crystal, symmetry, case, method, remark, result
gas-phase reaction HN(CH3)2 + cyclo[OSiH2OSiH2OSiH2OSiH2] → CH3N(CH3)SiH2OSiH2OSiH2OSiH2OH, -, second reactant: a molecular model of a siloxane ring of four Si; surface modeled: silica, ωB97X-D3(BJ), -, "Si Hirshfeld charge (reaction site, product) 0.45 e"
third transition state in the aqueous cleavage of the Si-N bond of SiH2(NH2)-NHSiH3 (a cluster model of hydrogen-rich nitride or polysilazane) by acid hydrolysis with H3O⁺, -, "3 further explicit waters, etchant at 1 mol/L, associative path; at this point: H transfer", B3LYP-D4/C-PCM, -, Si(central)–N(leaving) bond length 1.807 Å; magnitude of the imaginary wavenumber 885 cm⁻¹
polar orthorhombic (Pca21) HfO2 with Mo on 6.25% of the cation sites and compensating vacancies on 3.12% of the cation sites, -, "stress-free, one quasi-random Hf29Mo2O64 cell, uniform polarization reversal with oxygen crossing the cation planes, through Pbcm", r2SCAN+rVV10, not checked against measurements, "activation barrier for ferroelectric switching 154.0 meV per formula unit; energy of the switched state referenced to the as-built state, dopants staying on the same sites 4.3 meV per formula unit; ferroelectric polarization P_s along c, half of the total reversal 2P_s 68.5 μC/cm2"
"amorphous silicon nitride with 20 at.% incorporated H (SiN:H, simulated as Si44N62H26)", -, "reaction Si-N + H2 → Si-H + H-N of one molecule with one Si-N bond, for one representative 1.8 Å Si–N bond, attacked Si coordinated by 4 N, leaving N by 3 Si, at 113° and 140° to the breaking bond", PBE0-D3(BJ) on r2SCAN+rVV10 geometries, not checked against measurements; the glass is a bond-switching model, pre-reaction complex (PRC) formation energy from the free gas molecule and the empty glass host 0.00 eV
the gas-phase dissociative ionization e⁻ + GeH(NH2)2 → GeH(NH2) + NH2⁺ + 2 e⁻, -, -, ωB97M-V//ωB97X-D3(BJ), not checked against measurements, 0 K thermochemical threshold energy 12.90 eV
the reactant complex of the gas-phase ligand exchange Al(CH3)2Cl + AlH(CH3)2 → AlH(CH3)Cl + Al(CH3)3, -, singlet, r2SCAN-D4//ωB97X-D3(BJ), not checked against measurements, ΔH(298 K) relative to separated reactants -143.0 kJ mol⁻¹
porous OSG low-k dielectric (SiCOH) with Si:CH3 = 3:2 (represented by Si27C18O45H54), -, "reaction Si-O + H2O → Si-OH + H-O of one molecule with one Si-O bond, for the bond with the lowest-energy transition state found", PBE0-D3(BJ) on r2SCAN+rVV10 geometries, "barely checked against measurements; the glass is a bond-switching model; probably about 0.2 eV too low, to judge by coupled cluster on molecules", reaction barrier measured from the molecule's most stable state beside the bond 1.43 eV
hexagonal TiB2, P6/mmm, interstitial Ag diffusion, PBEsol on r2SCAN geometries, not checked against measurements; may not be converged with the cell's size, "solution energy at the highest saddle point, relative to bulk Ag 13.70 eV"